{"compound": "Ga3Ge4P3", "space_group": "Imm2", "method": "an optimally tuned hybrid (PBE-based)", "tuned short-range Fock exchange fraction α [%]": 24.2, "WF spread Ω for the orbital used to tune the hybrid [Å²]": 4.11}